{"compound": "InBO3 (indium(III) borate)", "space_group": "R32, no. 155", "method": "r2SCAN", "net magnetization [Bohr magnetons per atom]": 0.00}